## amorphous phase of In-Ga-Zn-O with 3:1:2 cation stoichiometry, 24 Zn atoms, defect-free, quenched sample 7
r2SCAN results
remark: not checked against measurements; a learned potential made the glass
standard deviation over atoms of the initial-state Zn 1s shift: 0.23 eV
lowest initial-state Zn 1s binding-energy shift (relative to their mean): -0.37 eV
highest initial-state Zn 1s binding-energy shift (relative to their mean): 0.43 eV

## Si(001) surface covered with Si4O5N2, Si dangling bond (backed by three Si, a centre of the Pb family) near the interface, 0.9 Å into the Si from interface 1, total charge 0, reaction: Si• + HF → Si-F + H
RPBE results
remark: one path at one site in one model; the released atom ends up bonded, not free; not checked against measurements
energy of the initial state relative to the neutral dangling bond alone and HF in the gas: 1.06 eV
energy of the final state relative to the neutral dangling bond alone and HF in the gas: 0.39 eV
reaction energy from separated reactants to separated products: 1.11 eV

## adsorbed CH3N(CH)CH2CN(CH2)CH3 on Co(0001)
rev-vdW-DF2 results
net Bader charge on the adsorbate: -0.96 e
work function change on adsorption (one adsorbate per 0.85 nm²): -1.91 eV
highest harmonic wavenumber of the adsorbate: 3021 cm-1

## Rh–O bond scission on electron attachment to gas-phase RhO giving Rh⁻ and neutral O
r2SCAN-D4//ωB97X-D3(BJ) results
remark: not checked against measurements; an atom's spin-orbit lowering may be too small
thermochemical threshold energy at 0 K: 3.40 eV

## the aqueous cleavage of the Si-O bond of Si(C2H5)(OH)2-OSiH3 (a cluster model of a low-k film or a silane's monolayer) by acid hydrolysis with H3O⁺, 3 further explicit waters, etchant at 1 mol/L, associative path
LC-ωPBE-D3(BJ)/SMD//B3LYP-D4 results
remark: this method missed its lab check; probably too high, as the hydronium must stay beside the bond
Gibbs energy of the reactant complex relative to the separated reactants (25 °C): 34.8 kJ/mol
Gibbs energy of the first transition state relative to the separated reactants (Si-O forms and 2 H transfers, 25 °C): 92.5 kJ/mol
Gibbs energy of the intermediate relative to the separated reactants (adduct, 25 °C): 90.7 kJ/mol
Gibbs energy of the second transition state relative to the separated reactants (Si-O breaks and H transfer, 25 °C): 92.2 kJ/mol
Gibbs energy of the product complex relative to the separated reactants (25 °C): 55.1 kJ/mol

## zinc-blende GaAs (F-43m), interstitial O, charge 0, atom: O with 1 As at 1.76 Å and 1 Ga at 1.83 Å, part of the defect
HSE06 ΔSCF on r2SCAN geometries results
remark: such values missed their lab check; one k-point can split like atoms by about 0.3 eV
core-level O 1s binding-energy shift (relative to O on As's site at charge +1): -1.08 eV

## amorphous In-Ga oxide (In:Ga = 3:1), H atom (of a hydroxyl; nearest O at 0.978 and 1.88 Å; its O has Ga at 1.91 Å (which has 5 O), Ga at 1.95 Å (5 O)) at interstitial H (charge +1; as a hydroxyl; nearest metals Ga at 2.4 Å, In at 2.5 Å, Ga at 2.5 Å, In at 2.6 Å and In at 3.3 Å)
r2SCAN results
remark: such values missed their lab check, which had only other elements; a learned potential made the glass
quadrupole coupling C_Q of ²H: 0.244 MHz
field-gradient asymmetry η: 0.10

## SiOC(CH3)(CHC(CH3)(O)) on the Si-terminated NiSi2(111) surface
rev-vdW-DF2 results
remark: this method missed its lab check
formation energy (against CH4(g), H2O(g), SiH4(g) and H2(g)): 3.65 eV

## Ir-on-Ir(111) thermal ALD (precursor: Ir(acac)(CO)2, first co-reactant: O2, second co-reactant: NH3), doses: 10 Pa for 2 s then 100 Pa for 10 s then 100 Pa for 10 s, with 5 s purges, acac: acetylacetonate
a mean-field microkinetic model on RPBE//rev-vdW-DF2 (worse than guessing on published processes) results
remark: this model missed its lab check; the model has no sink for the precursor's carbon, so any that stays limits growth; etching, with solid C favoured; that may be false, as this functional puts deposition too far uphill; etching may be this functional's error
net Ir growth per cycle (100 °C): -39 atoms/nm²
net Ir growth per cycle (200 °C): -620 atoms/nm²

## 3C-SiC (F-43m), interstitial H, 3C polytype, charge 0, spin 1/2, about Cs symmetry, nucleus: C with 4 Si at 1.88 to 1.89 Å, 3.56 Å from the atom with the most spin, mean of 3 alike
DD-PBE0 on HSE06 geometries results
remark: this charge is never the stable one; the cell is far too small for this state
isotropic ¹³C hyperfine coupling a: 22.8 MHz
axial ¹³C hyperfine coupling b (A∥ = a + 2b): 0.08 MHz
net spin on the atom (in its Voronoi cell): 0.004 electrons

## hydroxylated monoclinic HfO2(-111) with 2.3 terminal and 2.3 bridging OH/nm², reaction O-Hf(NEtMe)3* → O-Hf(NEtMe)(NMeCHMe)* + HNEtMe (hydrogen transfer between ligands; following O-H* + Hf(NEtMe)4 → O-Hf(NEtMe)3* + HNEtMe; the grafted Hf is bonded to two O of the surface), 1.31 nm² cell
RPBE//r2SCAN+rVV10 results
remark: not checked against measurements
activation barrier (from the start of the path): 1.38 eV
reverse barrier (from the adsorbed products): 0.43 eV
overall barrier (largest rise from any state to a later one, desorption included): 1.45 eV

## polar orthorhombic (Pca21) ZrO2 with La on 3.12% of the cation sites and Nb on 3.12% of the cation sites, stress-free, one quasi-random Zr30LaNbO64 cell, single domain, axis 1 the long one and 3 along the polarization as counted from fluorite
PBEsol results
remark: not checked against measurements
elastic constant C11: 343 GPa
elastic constant C22: 367 GPa
elastic constant C33: 350 GPa
elastic constant C23: 125 GPa
elastic constant C13: 106 GPa
elastic constant C12: 138 GPa

## AlNi (Pm-3m), one N atom captured by the Al monovacancy, N next to 2 Ni and 3 Al, one Ni atom moved from its own site to a site of Al, including the vacancy's formation, N taken from NH3 with release of H2, removed Al referred to the pure element
r2SCAN+rVV10 on rescaled r2SCAN geometries results
remark: not checked against measurements
solution energy (without zero-point energy): 3.55 eV
solution energy (with zero-point energy from r2SCAN): 3.13 eV

## a free-standing (011) film of 8 cation layers cut from polar orthorhombic (Pca21) Hf0.5Zr0.5O2, polar axis c, Hf and Zr in alternate planes, with 2 H2O taken up on each face and 1 × (H⁺ taken off on the positive face and H⁺ added on the negative face) per 37 Å² cell
LDA on r2SCAN+rVV10 geometries results
remark: not checked against measurements
surface energy (mean of both faces, relative to the crystal and free H2O at 0 K): 0.17 J/m²
energy relative to the bulk monoclinic (P21/c) phase and free H2O at 0 K: 91.5 meV per cation
energy of the crystal that it was cut from relative to the bulk monoclinic (P21/c) phase: 43.3 meV per cation

## GaP (F-43m), substitutional Si on the Ga site at the (111) intrinsic stacking fault, charge +1
r2SCAN (VASP) results
remark: not checked against measurements; uncertain by about 0.005 eV from the potential step across the fault
segregation energy (on the site nearest the fault plane, negative if bound, from the side of the polar fault on which the guest's energy is lower): 0.005 eV
segregation energy (on the lowest site near the fault, negative if bound, from the side of the polar fault on which the guest's energy is lower): -0.010 eV

## hydroxylated α-cristobalite SiO2(101) (single silanols, 4.9 OH/nm²), N atom (in C12H33N4Ti; bonded to 2 C and Ti; N-C 1.45 to 1.46 Å, N-Ti 1.98 Å) of reacted Ti(NEtMe)4 (turned into C12H33N4Ti (with H from the slab, on O)), coverage 0.61 per nm²
r2SCAN ΔSCF on r2SCAN+rVV10 geometries results
remark: not checked against measurements; other products may be lower
core-level N 1s binding-energy shift (relative to N bonded to 2 C and Ti in gaseous Ti(NEtMe)4): -0.06 eV
initial-state part of the N 1s shift (relative to N bonded to 2 C and Ti in gaseous Ti(NEtMe)4): 0.54 eV
final-state (screening) part of the N 1s shift (relative to N bonded to 2 C and Ti in gaseous Ti(NEtMe)4): -0.60 eV

## gas-phase reaction Fe(CO)4(OH2) → Fe(CO)3(OH2) + CO
ωB97M(2)//PBE0-D3(BJ) results
remark: this method missed its lab check; far from the other functionals; a ground state's spin is unsure
bond dissociation enthalpy at 298 K: 194.4 kJ/mol

## pristine Ru(0001), reaction RuO4 → RuO3* + O* at a full inhibitor layer of butyl(dimethylamino)dimethylsilane (bound by SiMe2(nBu)(NMe2) → SiC8H20N* + ½ H2; 1.9 per nm²), 1.57 nm² cell, gas at 10 Pa
transition-state theory on optB88-vdW//r2SCAN+rVV10 results
remark: not checked against measurements; an unconfirmed saddle; the inhibitors move aside, over an unknown barrier; with estimated vibrations
log10 of the reverse rate constant in s⁻¹ (250 °C): 9.6
log10 of the reaction probability per collision (250 °C): 0.0

## bare Mo(110), C atom (bonded to 3 H and Pt) of intact adsorbed Pt(MeCp)Me3, coverage 0.89 per nm²
r2SCAN on r2SCAN+rVV10 geometries results
remark: partly dissociated, with a bond stretched by over 18%
Bader charge of C (ground state): -0.14 e
Bader charge of C (with the core hole, counting its charge): -1.08 e
adsorbate's gain of Bader electrons with the core hole (which overstates the charge transfer): 0.79

## sinoite (N2OSi2), point defect H_i, net spin 1 μB at charge 0 and 0 μB at charge -1
DD-r2SCAN results
remark: one charge is never the lowest (negative U)
transition level above valence band (0/-1): 4.24 eV
transition level below conduction band (0/-1): 3.80 eV

## La/Ta-codoped Hf0.5Zr0.5O2 in the antipolar Pbca phase, 12.5 cation% La and 12.5 cation% Ta, stress-free, one quasi-random Hf12Zr12La4Ta4O64 cell
PBEsol results
remark: not checked against measurements; the polar phase is strongly distorted
energy relative to the polar Pca21 phase: -3.6 meV per formula unit

## tetragonal (P42/nmc) HfO2 with Al on 6.25% of the cation sites and Ta on 6.25% of the cation sites, clamped to the polar phase's (001) plane at -2% biaxial strain, in its own lowest orientation, one quasi-random Hf28Al2Ta2O64 cell
r2SCAN+rVV10 results
remark: the tetragonal cell is distorted, and is tetragonal only on average
volume per cation site: 32.74 Å³
mean in-plane stress (positive if tensile): -4.5 GPa

## a-InGaZnO4 (low density, 5.24 g/cc), O atom (bonded to 1 In, 1 Ga and 1 Zn; 3.52 Å from the defect) at an O vacancy (charge +2; the missing O was bonded to 1 In, 1 Ga and 1 Zn; nearest metals In at 2.2 Å, Zn at 2.7 Å, Ga at 2.8 Å, Zn at 3.0 Å and Zn at 3.2 Å)
LAK on r2SCAN geometries results
remark: such values missed their lab check; a learned potential made the glass
quadrupole coupling C_Q of ¹⁷O: -4.16 MHz

## molecular N2 at an interstitial site in a-Ga-Zn-O (Ga:Zn atomic ratio 1:1), at a site beside a void where it rests at charge 0 as an N2 molecule, with N bonded to no metal, and N bonded to Zn at 2.29 Å, Fermi level at the conduction band minimum, against N2 gas
HISS results
remark: a learned potential made the glass; not checked against measurements; without dispersion; one site in one model
formation energy (charge 0): 1.64 eV

## amorphous Si3N4 with 4.3 NH2 and 4.3 NH per nm², reaction N-H* + Hf(MeCp)2Me2 → N-Hf(MeCp)2Me* + CH4 (Hf(MeCp)2Me2 = dimethylbis(methylcyclopentadienyl)hafnium) at a full inhibitor layer of acetylacetone (enol) (bound by Hacac + NH2* → C5H7O2* + NH3; 3.4 per nm²), less one molecule per cell,, 1.16 nm² cell
rev-vdW-DF2//r2SCAN+rVV10 results
remark: not checked against measurements; its edge-sharing tetrahedra may be unusually reactive; one patch of a glass that a learned potential made; the slab has a lower form
transition-state energy (relative to the separated reactants): 1.71 eV
activation barrier (from the adsorbed state): 2.52 eV
shift of the transition-state energy by the inhibitor (inhibited less uninhibited surface, each at its best site): 1.48 eV
reaction energy (from the separated reactants to the separated products): -0.12 eV

## Si3W5 (I4/mcm), N substituting for Si in an off-center position, the 4a Si site
PBEsol + defect scattering theory results
remark: not checked against measurements; spin-orbit coupling would change it
residual resistivity in the dilute limit (averaged over directions): 52.5 μΩ cm per at.%

## O in place of one Si atom 4.4 Å below the Co/Si-terminated CoSi(100) surface, O relaxes off the site
rev-vdW-DF2 results
height of O above the clean surface's top atoms: -3.85 Å
displacement of O from the lattice site: 1.15 Å
distance from O to the nearest Si: 1.73 Å
distance from O to the nearest Co: 1.89 Å
Bader charge of O: -1.25 e
largest displacement of a host atom: 0.15 Å

## adsorbed CH3N on Cu(111)
rev-vdW-DF2 results
shortest bond from adsorbate N to surface Cu: 1.91 Å
C-H bond length within the adsorbate: 1.10 Å
C-N bond length within the adsorbate: 1.46 Å

## (10-10) 180° domain wall in wurtzite Al0.833Gd0.167N, the zigzag inversion boundary IDB*, one random arrangement of 216 sites
r2SCAN+rVV10 results
mean bond length of Al (inside a domain): 1.914 Å
mean bond length of Gd (inside a domain): 2.273 Å
mean bond length of Al (at the wall): 1.907 Å
mean bond length of Gd (at the wall): 2.282 Å

## amorphous phase of In-Ga-Zn-O with 1:2:1 cation stoichiometry, Ga atom (bonded to 4 O; 2.34 Å from the defect) at interstitial H (charge -1; as a hydroxyl; nearest metals Ga at 2.3 Å, Zn at 2.3 Å, In at 2.6 Å, Ga at 2.8 Å and Ga at 3.0 Å)
HSE06 on r2SCAN geometries results
remark: such values missed their lab check; a learned potential made the glass; it may ionize in a larger cell; metals trap two of the electrons, and in HSE06 such forms are almost never as stable as charge +1
quadrupole coupling C_Q of ⁷¹Ga: -16.8 MHz

## formation of the PI⁺/I⁻ ion pair in electron collisions with free PI2 molecules
CCSD(T)//ωB97X-D3(BJ) results
remark: not checked against measurements
thermochemical threshold energy at 0 K: 7.55 eV

## amorphous indium gallium oxide with an atomic In:Ga ratio of 1:1, O atom (neighbours Ga at 1.87 Å (which has 5 O), Ga at 1.89 Å (5 O), In at 2.07 Å (5 O); 3.64 Å from the defect) at an O vacancy (charge +2; the missing O was bonded to 3 In; nearest metals In at 1.9 Å, In at 2.3 Å, In at 2.4 Å, In at 3.1 Å and Ga at 3.2 Å), 1 eV broadening, energy scale calibrated to ZnO's measured peak
r2SCAN with a full core hole results
remark: such values missed their lab check; a learned potential made the glass
onset of the O K-edge absorption (where the cross-section reaches 0.25 Mb): 532.04 eV
centroid of the O K-edge absorption (over 528 to 548 eV): 539.00 eV
peak energy of the O K-edge absorption (1st of 2 peaks): 534.2 eV
peak energy of the O K-edge absorption (2nd of 2 peaks): 540.9 eV